Relaxed structures from a DFT study of these cases:
- a Si dangling bond (backed by two Si and one O) with added H near the interface of Al2O3/SiO2 on Si(001)
- a Si dangling bond (backed by two Si and one O) near the interface of Al2O3/SiO2 on Si(001)

They can include metastable forms and reference structures, such as a clean host or a free molecule. Learned potentials proposed many of the starting structures, and made any amorphous part.

A periodic cell (Al42H5O119Si118, charge +1), relaxed in r2SCAN:
284
Lattice="10.8885 0 0 0 10.8885 0 -0.3053 0.1939 35.7492" pbc="T T T"
Si 7.099 7.082 0.052
Si 1.076 6.561 0.252
Si 6.63 1.142 0.414
Si 9.261 9.384 0.365
Si 3.629 3.557 0.506
Si 9.847 4.26 0.513
Si 4.333 9.941 0.544
Si 2.019 1.792 0.597
Si 5.513 8.155 1.53
Si 2.714 5.438 1.584
Si 8.177 5.523 1.573
Si 0.016 8.214 1.61
Si 5.459 2.729 1.725
Si 0.172 2.708 1.762
Si 8.172 10.892 1.773
Si 2.885 0.146 2
Si 4.13 6.81 2.9
Si 9.597 1.37 3.044
Si 6.851 4.155 2.972
Si 9.532 6.861 3.002
Si 1.387 9.562 3.022
Si 1.435 4.148 3.11
Si 6.811 9.507 3.062
Si 4.244 1.46 3.294
Si 2.793 8.187 4.32
Si 8.229 2.775 4.367
Si -0.009 5.487 4.391
Si 5.475 5.491 4.351
Si 8.221 8.191 4.447
Si 0.048 10.893 4.449
Si 2.796 2.83 4.516
Si 5.544 10.864 4.524
Si 1.454 6.801 5.654
Si 1.397 1.423 5.779
Si 6.94 1.37 5.777
Si 9.551 4.126 5.782
Si 4.19 4.151 5.816
Si 6.811 6.842 5.753
Si 4.103 9.53 5.791
Si 9.591 9.536 5.806
Si 2.759 0.062 7.121
Si 5.547 2.735 7.133
Si 2.776 5.5 7.121
Si 8.157 5.486 7.12
Si 0.038 2.775 7.159
Si 5.471 8.191 7.164
Si 8.264 10.901 7.199
Si 0.236 8.018 7.329
H 1.166 7.053 8.158
Si 4.121 1.429 8.475
Si 9.566 1.428 8.534
Si 1.382 4.185 8.504
Si 6.808 4.156 8.504
Si 9.464 6.841 8.528
Si 4.062 6.879 8.517
Si 6.819 9.587 8.523
Si 1.416 9.657 8.529
Si 2.783 2.814 9.848
Si 8.193 2.821 9.841
Si 0.032 0.055 9.885
Si -0.006 5.54 9.896
Si 5.415 5.5 9.871
Si 8.175 8.231 9.905
Si 2.727 8.261 9.903
Si 5.426 10.936 9.869
Si 6.809 1.453 11.131
Si 1.456 1.397 11.162
Si 9.548 4.148 11.231
Si 6.79 6.846 11.214
Si 4.084 4.173 11.296
Si 1.37 6.908 11.281
Si 9.616 9.537 11.274
Si 4.101 9.555 11.283
Si 8.197 0.112 12.434
Si 0.114 2.767 12.456
Si 5.506 2.779 12.578
Si 8.134 5.5 12.584
Si 5.46 8.167 12.627
Si 2.73 10.938 12.62
Si 2.703 5.549 12.695
Si 0.07 8.203 12.78
Si 9.591 1.462 13.729
Si 6.86 9.658 13.771
Si 4.113 1.438 13.895
Si 1.273 4.119 13.962
Si 6.848 4.107 14.003
Si 9.487 6.749 14.034
Si 4.132 6.85 14.119
Si 1.445 9.664 14.166
Si 8.649 3.08 15.128
Si 8.38 8.533 15.11
Si 5.396 10.836 15.149
Si 2.9 2.965 15.198
Si 10.322 4.884 15.256
Si 10.555 10.854 15.252
Si 5.224 5.129 15.389
Si 3.164 8.576 15.433
O 9.61 9.543 15.405
O 4.007 4.079 15.624
O 4.373 9.645 15.604
H 6.031 0.545 16.349
O 8.274 2.23 16.496
O 2.304 2.358 16.586
O 7.699 8.35 16.583
O 10.437 0.691 16.714
H 10.716 5.208 16.654
O 5.753 5.393 16.898
O 2.843 8.209 17.005
Si 9.183 1.351 17.539
O 7.883 6.242 18.038
Si 8.081 7.827 18.044
Si 2.556 2.373 18.18
O 3.84 10.401 18.231
Si 6.507 5.428 18.323
O 8.324 0.282 18.369
Si 3.217 8.915 18.416
O 4.131 2.005 18.54
O 9.814 2.459 18.532
O 9.577 8.063 18.618
O 2.284 3.833 18.846
O 1.607 1.281 18.887
O 6.936 4.013 18.975
O 7.074 8.661 19.118
O 1.817 9.074 19.237
Si 4.325 0.598 19.315
O 4.166 8.197 19.447
O 5.726 6.162 19.484
Al 7.599 10.353 19.709
O 5.833 0.24 19.888
Al 5.712 7.776 20.038
Si 9.944 2.726 20.098
O 0.094 3.928 20.306
Si 9.681 8.012 20.251
Si 1.712 4.04 20.357
Al 1.525 1.015 20.588
Si 7.057 3.792 20.579
O 9.175 9.538 20.624
O 3.476 0.683 20.745
O 10.538 1.333 20.835
O 8.525 3.082 20.767
Si 1.552 8.779 20.778
O 2.178 5.424 20.95
O 8.911 6.789 20.881
O 0.266 7.862 20.86
O 5.885 2.807 21.043
O 2.146 2.667 21.239
O 7.8 0.461 21.304
Al 6.237 1.172 21.427
O 1.357 10.266 21.506
O 7.159 5.029 21.652
O 6.012 8.199 21.675
Al 9.487 10.964 21.659
O 2.549 8.165 21.919
Al 8.818 5.609 22.147
Al 3.544 1.918 22.236
Al 2.885 6.396 22.167
O 4.51 5.838 22.516
O 5.135 1.14 22.792
O 9.878 4.503 22.879
Al 6.289 5.893 23.093
Al 2.345 9.922 23.065
Al 5.571 8.655 23.241
O 10.003 10.85 23.264
O 2.582 0.818 23.374
O 3.349 3.155 23.547
O 8.08 6.403 23.558
O 4.032 9.534 23.598
O 2.346 5.828 23.77
Al 4.003 4.758 23.931
O 5.875 4.497 24.082
O 6.408 10.009 24.099
O 0.5 2.452 24.248
Al 4.944 11.013 24.198
O 5.838 7.278 24.263
Al 10.118 3.729 24.372
Al 10.186 1.143 24.491
Al 2.201 2.18 24.526
O -0.139 7.511 24.456
O 1.661 9.407 24.615
Al 1.047 6.267 24.834
Al 9.022 7.187 24.796
O 8.958 2.35 24.899
O 8.848 8.927 25.028
Al -0.13 9.253 25.226
O -0.05 4.953 25.418
Al 7.343 9.615 25.54
Al 3.163 9.369 25.646
O -0.109 0.144 25.739
O 4.091 4.7 25.708
Al 5.922 4.227 25.82
O 4.167 10.947 25.773
O 3.775 7.74 25.904
O 5.783 2.287 25.968
Al 5.425 7.197 25.992
Al 7.638 2.112 26.214
O 2.667 2.17 26.232
O 7.719 0.223 26.318
O 7.604 3.909 26.393
O 1.5 6.539 26.526
O 8.872 6.731 26.523
O 6.254 8.662 26.622
O 6.295 5.846 26.707
Al 4.331 1.695 26.832
O -0.137 9.048 27.045
Al 0.288 5.335 27.205
Al 3.327 4.681 27.256
Al 7.987 5.373 27.317
O 2.517 9.195 27.309
Al 2.648 7.432 27.529
Al 0.184 10.963 27.474
O 1.65 4.207 27.579
O -0.056 2.051 27.705
Al 9.617 7.913 27.74
O 9.661 4.505 27.819
Al 1.663 2.394 27.885
O 8.104 1.895 27.967
O 4.206 3.308 27.993
O 3.91 6.184 27.967
O 1.776 0.559 28.08
Al 8.131 10.955 28.067
O 8.196 8.876 28.254
O 4.376 0.698 28.42
Al 9.469 2.849 28.422
Al 6.417 8.738 28.43
O 10.59 6.604 28.506
Al 3.054 10.338 28.482
O 9.783 10.831 28.719
O 4.655 9.011 28.883
O 6.684 10.696 29.01
O 8.093 5.739 29.333
O 6.042 7.106 29.422
O 2.325 7.23 29.407
Si 5.487 0.686 29.718
O 2.283 2.706 29.7
Al 9.906 5.276 29.663
Al 4.138 6.706 29.686
Al 4.062 3.248 29.762
O 9.363 3.531 30.048
O 5.383 2.194 30.235
O 0.811 4.813 30.241
O 2.851 9.867 30.193
O 4.105 4.994 30.443
Si 9.952 10.735 30.364
Si 7.119 6.45 30.458
Si 4.334 9.22 30.513
O 0.566 0.175 30.688
Al 1.227 6.669 30.702
O 9.694 9.192 30.715
Si 1.389 3.417 30.949
O 8.928 0.894 30.953
O 10.262 6.61 31.009
O 5.157 10.54 30.953
O 4.351 7.797 31.179
O 7.857 7.618 31.295
Al 9.437 2.484 31.467
Al 1.715 10.121 31.485
Si 9.409 7.885 31.582
O 6.587 5.561 31.717
O 0.264 2.657 31.753
O 1.197 8.455 31.946
O 2.685 3.609 31.97
Si 3.37 5.08 31.992
O 2.235 6.16 32.02
O 8.305 2.894 32.656
O 2.595 10.929 32.715
O 4.458 5.314 33.133
O 9.829 8.04 33.144
Si 6.047 5.541 33.275
Si 0.518 8.363 33.446
O 0.64 9.863 34.041
Si 7.742 3.12 34.094
O 6.627 4.287 34.081
Si 2.009 10.756 34.179
O 6.329 6.798 34.291
O 1.158 7.338 34.519
O 7.03 1.84 34.795
H 3.672 3.962 34.835
O 1.585 1.266 34.872
O 8.967 3.582 35.042
O 3.028 9.823 35.05
H 9.445 10.339 34.953
O 7.888 8.456 35.556
O 5.178 0.26 35.718
O 10.574 5.577 35.672

A periodic cell (Al42H5O119Si118, charge +1), relaxed in r2SCAN:
284
Lattice="10.8885 0 0 0 10.8885 0 -0.3053 0.1939 35.7492" pbc="T T T"
Si 7.065 7.108 0.047
Si 1.052 6.586 0.252
Si 6.606 1.162 0.415
Si 9.232 9.407 0.362
Si 3.603 3.58 0.512
Si 9.825 4.286 0.509
Si 4.304 9.966 0.546
Si 1.988 1.825 0.601
Si 8.136 5.538 1.549
Si 5.473 8.178 1.513
Si 2.684 5.457 1.583
Si -0.008 8.237 1.595
Si 5.434 2.745 1.72
Si 8.143 0.027 1.764
Si 0.147 2.752 1.76
Si 2.87 0.185 2
Si 4.108 6.821 2.903
Si 9.581 1.399 3.031
Si 6.825 4.17 2.975
Si 9.484 6.89 2.974
Si 1.357 9.597 3.009
Si 1.416 4.175 3.126
Si 6.775 9.519 3.051
Si 4.226 1.491 3.309
Si 10.804 5.488 4.349
Si 2.798 8.239 4.297
Si 0.019 0.043 4.419
Si 8.207 2.789 4.354
Si 5.468 5.515 4.36
Si 8.175 8.216 4.409
Si 2.768 2.845 4.531
Si 5.525 10.887 4.512
Si 1.181 7.066 5.516
Si 1.393 1.404 5.787
Si 6.921 1.391 5.779
Si 4.215 4.125 5.82
Si 9.535 4.121 5.792
Si 6.83 6.845 5.761
Si 4.107 9.544 5.804
Si 9.534 9.588 5.776
H 2.025 6.025 6.372
Si 2.753 0.041 7.141
Si 5.554 2.724 7.142
Si 8.18 5.489 7.138
Si 0.006 8.249 7.149
Si 8.23 0.052 7.177
Si 0.037 2.755 7.151
Si 5.494 8.195 7.152
Si 2.983 5.291 7.414
Si 4.15 1.386 8.488
Si 9.594 1.388 8.539
Si 6.846 4.126 8.512
Si 9.573 6.829 8.498
Si 1.417 9.559 8.503
Si 6.862 9.56 8.527
Si 1.383 4.067 8.601
Si 4.162 6.897 8.599
Si 8.226 2.784 9.843
Si 2.829 2.732 9.905
Si 0.047 5.516 9.912
Si 5.48 5.454 9.91
Si 2.739 8.218 9.919
Si 8.246 8.197 9.89
Si 0.062 10.879 9.879
Si 5.461 10.894 9.872
Si 6.833 1.423 11.139
Si 1.47 1.326 11.19
Si 9.564 4.13 11.23
Si 6.85 6.831 11.223
Si 4.114 4.142 11.324
Si 1.404 6.872 11.32
Si 4.111 9.54 11.288
Si 9.639 9.513 11.294
Si 8.221 0.089 12.441
Si 0.133 2.742 12.445
Si 5.534 2.743 12.583
Si 8.168 5.476 12.599
Si 5.482 8.144 12.611
Si 2.733 5.519 12.717
Si 2.75 10.894 12.657
Si 0.091 8.178 12.799
Si 9.62 1.438 13.736
Si 6.878 9.631 13.771
Si 4.138 1.411 13.911
Si 1.295 4.081 13.966
Si 6.875 4.073 14.001
Si 9.511 6.723 14.062
Si 4.171 6.826 14.125
Si 1.471 9.619 14.212
Si 8.672 3.053 15.129
Si 8.389 8.509 15.12
Si 2.921 2.94 15.201
Si 5.425 10.81 15.155
Si 10.348 4.85 15.264
Si 10.576 10.828 15.263
Si 5.253 5.098 15.371
O 9.616 9.525 15.407
Si 3.208 8.536 15.465
O 4.024 4.062 15.62
O 4.404 9.621 15.619
H 6.07 0.519 16.35
O 8.287 2.205 16.495
O 2.322 2.34 16.591
O 7.698 8.347 16.594
O 10.449 0.666 16.724
H -0.134 5.161 16.662
O 5.8 5.359 16.871
O 2.93 8.156 17.044
Si 9.192 1.33 17.543
O 7.896 6.238 18.049
Si 8.085 7.824 18.055
Si 2.567 2.362 18.185
O 3.853 10.39 18.241
Si 6.522 5.412 18.308
O 8.328 0.264 18.372
O 4.142 1.994 18.548
O 9.816 2.439 18.537
Si 3.257 8.896 18.451
O 9.582 8.069 18.618
O 2.29 3.824 18.845
O 1.616 1.271 18.891
O 6.954 4.005 18.974
O 7.08 8.645 19.145
O 1.835 9.04 19.236
Si 4.335 0.589 19.326
O 5.698 6.148 19.438
O 4.196 8.239 19.536
Al 7.606 10.347 19.719
O 5.842 0.23 19.904
Si 9.946 2.717 20.102
Al 5.737 7.732 20.07
O 0.095 3.92 20.302
Si 9.684 8.01 20.252
Si 1.713 4.036 20.354
Al 1.532 1.013 20.594
Si 7.064 3.79 20.579
O 9.18 9.534 20.631
O 3.484 0.681 20.753
O 10.544 1.328 20.843
O 8.528 3.073 20.774
Si 1.555 8.771 20.779
O 2.166 5.426 20.942
O 8.913 6.784 20.872
O 0.267 7.859 20.863
O 5.889 2.806 21.038
O 2.151 2.666 21.239
O 7.807 0.455 21.317
Al 6.248 1.176 21.435
O 1.361 10.262 21.498
O 7.156 5.036 21.639
O 6.057 8.042 21.737
Al 9.497 10.957 21.668
O 2.536 8.158 21.933
Al 8.809 5.617 22.149
Al 3.55 1.92 22.238
Al 2.865 6.389 22.171
O 4.489 5.832 22.506
O 5.144 1.147 22.797
O 9.869 4.511 22.882
Al 6.272 5.934 23.063
Al 2.346 9.92 23.063
Al 5.571 8.634 23.254
O 10.019 10.84 23.271
O 2.583 0.819 23.372
O 3.354 3.157 23.548
O 8.072 6.424 23.55
O 4.041 9.536 23.563
O 2.334 5.823 23.774
Al 4.007 4.761 23.927
O 5.878 4.522 24.065
O 6.407 9.997 24.095
O 0.5 2.459 24.245
Al 4.942 11.003 24.188
O 5.814 7.269 24.291
Al 10.113 3.733 24.373
Al 10.191 1.145 24.488
Al 2.202 2.184 24.523
O -0.144 7.52 24.456
O 1.664 9.416 24.618
Al 1.038 6.272 24.837
Al 9.015 7.195 24.794
O 8.957 2.346 24.89
O 8.843 8.934 25.034
Al -0.135 9.262 25.225
O -0.058 4.957 25.421
Al 7.335 9.614 25.547
O -0.107 0.153 25.742
O 4.097 4.712 25.705
Al 3.149 9.381 25.665
Al 5.932 4.24 25.8
O 4.166 10.948 25.765
O 3.761 7.754 25.914
O 5.782 2.303 25.968
Al 5.406 7.191 26.015
Al 7.637 2.121 26.205
O 2.667 2.175 26.229
O 7.705 0.228 26.315
O 7.617 3.921 26.367
O 1.49 6.549 26.527
O 8.868 6.738 26.522
O 6.243 8.663 26.63
O 6.292 5.843 26.721
Al 4.331 1.706 26.83
O -0.142 9.057 27.046
Al 0.282 5.342 27.206
Al 3.329 4.689 27.252
Al 7.986 5.377 27.313
O 2.504 9.206 27.324
Al 2.636 7.441 27.533
Al 0.181 10.972 27.478
O 1.65 4.217 27.576
O -0.058 2.062 27.705
Al 9.611 7.921 27.738
O 9.656 4.512 27.822
Al 1.662 2.405 27.884
O 8.1 1.906 27.959
O 4.197 3.314 27.994
O 3.907 6.196 27.964
O 1.773 0.571 28.082
Al 8.124 10.965 28.062
O 8.191 8.887 28.251
O 4.374 0.706 28.418
Al 9.465 2.855 28.423
Al 6.411 8.748 28.434
O 10.583 6.612 28.507
Al 3.049 10.351 28.492
O 9.775 10.845 28.717
O 4.649 9.023 28.888
O 6.681 10.707 29.012
O 8.087 5.747 29.334
O 6.035 7.117 29.421
O 2.319 7.236 29.409
Si 5.483 0.695 29.72
O 2.275 2.714 29.701
Al 9.897 5.283 29.663
Al 4.132 6.715 29.687
Al 4.053 3.257 29.763
O 9.354 3.536 30.049
O 5.375 2.203 30.236
O 0.802 4.82 30.241
O 2.847 9.881 30.204
O 4.094 5.002 30.443
Si 9.945 10.744 30.362
Si 7.112 6.461 30.456
Si 4.33 9.229 30.519
O 0.56 0.186 30.681
Al 1.218 6.674 30.701
O 9.691 9.2 30.711
Si 1.379 3.423 30.95
O 8.921 0.901 30.957
O 10.256 6.619 31.01
O 5.155 10.549 30.956
O 4.347 7.805 31.181
O 7.851 7.63 31.291
Al 9.425 2.493 31.471
Al 1.707 10.14 31.491
Si 9.402 7.895 31.58
O 6.575 5.577 31.716
O 0.254 2.665 31.755
O 2.674 3.617 31.971
Si 3.359 5.088 31.991
O 2.227 6.171 32.021
O 1.191 8.473 31.952
O 8.29 2.905 32.656
O 2.569 10.963 32.723
O 4.449 5.315 33.132
O 9.819 8.052 33.142
Si 6.035 5.562 33.274
Si 0.504 8.383 33.447
O 0.61 9.888 34.036
Si 7.731 3.138 34.096
O 6.632 4.322 34.088
Si 1.973 10.789 34.183
O 6.297 6.827 34.284
O 1.149 7.363 34.523
O 7.002 1.867 34.794
H 3.648 3.995 34.843
O 1.538 1.295 34.879
O 8.962 3.586 35.044
H 9.42 10.359 34.95
O 2.986 9.858 35.061
O 7.86 8.477 35.551
O 5.157 0.274 35.714
O 10.541 5.613 35.664

A periodic cell (Al42H5O119Si118, charge +1), relaxed in r2SCAN:
284
Lattice="10.8885 0 0 0 10.8885 0 -0.3053 0.1939 35.7492" pbc="T T T"
Si 7.064 7.117 0.048
Si 1.053 6.595 0.255
Si 6.605 1.171 0.417
Si 9.229 9.416 0.362
Si 3.602 3.589 0.512
Si 9.825 4.296 0.51
Si 4.304 9.975 0.547
Si 1.986 1.834 0.601
Si 5.473 8.187 1.514
Si 2.684 5.466 1.586
Si 8.136 5.547 1.55
Si -0.009 8.248 1.595
Si 5.434 2.755 1.72
Si 8.142 0.035 1.766
Si 0.146 2.761 1.761
Si 2.869 0.195 2.001
Si 4.108 6.831 2.905
Si 9.58 1.408 3.032
Si 6.824 4.18 2.976
Si 9.483 6.9 2.974
Si 1.356 9.607 3.009
Si 1.416 4.184 3.127
Si 6.774 9.528 3.053
Si 4.226 1.501 3.309
Si 10.804 5.498 4.35
Si 2.797 8.25 4.298
Si 0.018 0.054 4.42
Si 8.207 2.8 4.354
Si 5.468 5.526 4.362
Si 8.175 8.226 4.41
Si 2.768 2.855 4.532
Si 5.524 10.898 4.513
Si 1.18 7.077 5.516
Si 1.393 1.415 5.788
Si 6.921 1.402 5.78
Si 4.214 4.136 5.821
Si 9.534 4.131 5.792
Si 6.83 6.855 5.763
Si 4.106 9.555 5.804
Si 9.534 9.599 5.777
H 2.026 6.036 6.37
Si 2.753 0.052 7.141
Si 5.554 2.735 7.143
Si 8.179 5.5 7.139
Si 8.23 0.063 7.177
Si 0.037 2.767 7.151
Si 5.493 8.206 7.153
Si 0.005 8.26 7.151
Si 2.982 5.304 7.414
Si 4.15 1.398 8.489
Si 9.594 1.399 8.539
Si 6.846 4.136 8.513
Si 9.573 6.841 8.499
Si 1.418 9.57 8.504
Si 6.862 9.572 8.527
Si 1.382 4.079 8.601
Si 4.162 6.908 8.6
Si 8.226 2.794 9.843
Si 2.83 2.744 9.904
Si 0.046 5.527 9.912
Si 5.48 5.464 9.911
Si 2.739 8.229 9.919
Si 8.245 8.208 9.891
Si 0.062 10.89 9.879
Si 5.462 10.906 9.873
Si 6.832 1.435 11.141
Si 1.47 1.339 11.188
Si 9.564 4.141 11.23
Si 6.85 6.841 11.224
Si 4.115 4.152 11.325
Si 1.405 6.882 11.319
Si 9.638 9.524 11.293
Si 4.112 9.551 11.287
Si 8.22 0.099 12.442
Si 0.133 2.752 12.445
Si 5.534 2.756 12.587
Si 8.167 5.486 12.6
Si 5.481 8.154 12.612
Si 2.733 5.528 12.717
Si 2.751 10.907 12.652
Si 0.091 8.188 12.795
Si 9.619 1.449 13.736
Si 6.878 9.64 13.772
Si 4.139 1.42 13.911
Si 1.296 4.089 13.966
Si 6.875 4.086 14.008
Si 9.515 6.732 14.059
Si 4.17 6.835 14.126
Si 1.469 9.632 14.203
Si 8.673 3.063 15.132
Si 8.393 8.517 15.116
Si 2.921 2.947 15.202
Si 5.423 10.817 15.156
Si 10.35 4.86 15.264
Si 10.577 10.839 15.26
Si 5.25 5.109 15.38
O 9.618 9.535 15.404
Si 3.2 8.549 15.455
O 4.022 4.07 15.622
O 4.401 9.628 15.617
H 6.066 0.525 16.353
O 8.289 2.212 16.496
O 2.321 2.347 16.591
O 7.706 8.349 16.59
O 10.451 0.674 16.723
H -0.132 5.173 16.661
O 5.786 5.37 16.885
O 2.902 8.173 17.03
Si 9.194 1.336 17.544
O 7.895 6.24 18.045
Si 8.088 7.826 18.052
Si 2.568 2.366 18.185
O 3.849 10.394 18.239
Si 6.522 5.419 18.317
O 8.331 0.27 18.372
Si 3.244 8.902 18.439
O 4.142 1.998 18.548
O 9.819 2.446 18.538
O 9.584 8.067 18.62
O 2.292 3.828 18.847
O 1.616 1.275 18.892
O 6.952 4.009 18.978
O 7.081 8.652 19.134
O 1.83 9.052 19.237
Si 4.333 0.591 19.324
O 5.714 6.155 19.458
O 4.186 8.223 19.504
Al 7.607 10.35 19.717
O 5.841 0.233 19.9
Si 9.949 2.721 20.102
Al 5.731 7.751 20.059
O 0.098 3.924 20.305
Si 9.685 8.011 20.253
Si 1.717 4.038 20.357
Al 1.533 1.014 20.593
Si 7.065 3.791 20.582
O 9.181 9.536 20.63
O 3.483 0.681 20.753
O 10.545 1.331 20.842
O 8.531 3.078 20.775
Si 1.556 8.775 20.78
O 2.175 5.425 20.948
O 8.914 6.786 20.878
O 0.269 7.86 20.864
O 5.891 2.806 21.043
O 2.152 2.667 21.241
O 7.807 0.458 21.313
Al 6.246 1.174 21.434
O 1.361 10.264 21.503
O 7.159 5.033 21.649
O 6.043 8.109 21.714
Al 9.496 10.961 21.666
O 2.544 8.162 21.929
Al 3.55 1.92 22.24
Al 8.814 5.616 22.151
Al 2.875 6.393 22.172
O 4.5 5.836 22.514
O 5.142 1.145 22.797
O 9.875 4.511 22.884
Al 6.281 5.917 23.08
Al 2.346 9.922 23.066
Al 5.572 8.644 23.251
O 10.014 10.846 23.27
O 2.584 0.82 23.375
O 3.353 3.157 23.551
O 8.076 6.417 23.556
O 4.038 9.536 23.581
O 2.34 5.826 23.775
Al 4.006 4.761 23.932
O 5.877 4.512 24.076
O 6.408 10.004 24.1
O 0.501 2.458 24.249
Al 4.944 11.008 24.195
O 5.825 7.274 24.283
Al 10.116 3.734 24.375
Al 10.189 1.146 24.492
Al 2.202 2.184 24.527
O -0.142 7.519 24.459
O 1.663 9.414 24.619
Al 1.042 6.271 24.838
Al 9.018 7.194 24.798
O 8.958 2.35 24.896
O 8.845 8.933 25.034
Al -0.133 9.26 25.229
O -0.055 4.958 25.423
Al 7.338 9.617 25.547
O -0.108 0.152 25.744
O 4.094 4.709 25.71
Al 3.155 9.379 25.66
Al 5.927 4.237 25.813
O 4.166 10.95 25.771
O 3.766 7.75 25.913
O 5.782 2.299 25.972
Al 5.413 7.196 26.009
Al 7.637 2.12 26.212
O 2.666 2.176 26.233
O 7.71 0.229 26.319
O 7.612 3.919 26.38
O 1.494 6.547 26.529
O 8.869 6.739 26.526
O 6.246 8.666 26.629
O 6.293 5.847 26.719
Al 4.33 1.704 26.834
O -0.141 9.057 27.049
Al 0.284 5.342 27.209
Al 3.328 4.688 27.257
Al 7.986 5.378 27.318
O 2.509 9.205 27.32
Al 2.64 7.44 27.534
Al 0.181 10.972 27.48
O 1.649 4.215 27.581
O -0.058 2.061 27.708
Al 9.612 7.921 27.742
O 9.657 4.513 27.824
Al 1.662 2.404 27.888
O 8.101 1.905 27.965
O 4.199 3.314 27.997
O 3.907 6.194 27.968
O 1.774 0.569 28.084
Al 8.125 10.964 28.067
O 8.192 8.886 28.254
O 4.374 0.706 28.422
Al 9.465 2.856 28.426
Al 6.412 8.748 28.435
O 10.585 6.612 28.51
Al 3.05 10.348 28.492
O 9.776 10.844 28.72
O 4.649 9.022 28.889
O 6.681 10.706 29.014
O 8.088 5.748 29.337
O 6.037 7.118 29.423
O 2.321 7.238 29.41
Si 5.483 0.695 29.723
O 2.276 2.714 29.706
Al 9.899 5.283 29.666
Al 4.133 6.714 29.69
Al 4.054 3.256 29.766
O 9.355 3.538 30.052
O 5.376 2.203 30.24
O 0.803 4.821 30.244
O 2.848 9.881 30.205
O 4.095 5.002 30.446
Si 9.946 10.746 30.365
Si 7.113 6.463 30.459
Si 4.33 9.229 30.52
O 0.561 0.189 30.681
Al 1.219 6.674 30.701
O 9.692 9.202 30.715
O 8.922 0.903 30.959
Si 1.379 3.424 30.954
O 10.258 6.621 31.012
O 5.155 10.548 30.958
O 4.348 7.804 31.183
O 7.853 7.631 31.294
Al 9.425 2.494 31.474
Al 1.709 10.144 31.492
Si 9.405 7.897 31.583
O 6.574 5.58 31.719
O 0.254 2.666 31.759
O 2.673 3.62 31.977
Si 3.359 5.091 31.994
O 2.227 6.174 32.022
O 1.193 8.479 31.955
O 8.29 2.91 32.658
O 2.568 10.971 32.724
O 4.448 5.319 33.135
O 9.821 8.054 33.145
Si 6.034 5.567 33.277
Si 0.506 8.39 33.449
O 0.61 9.894 34.038
Si 7.732 3.145 34.098
O 6.633 4.328 34.09
Si 1.971 10.797 34.184
O 6.296 6.833 34.286
O 1.152 7.371 34.526
O 7.004 1.874 34.798
H 3.646 4.005 34.843
O 1.537 1.303 34.879
O 8.963 3.596 35.044
H 9.418 10.368 34.951
O 2.986 9.867 35.062
O 7.858 8.486 35.551
O 5.157 0.283 35.716
O 10.541 5.623 35.667
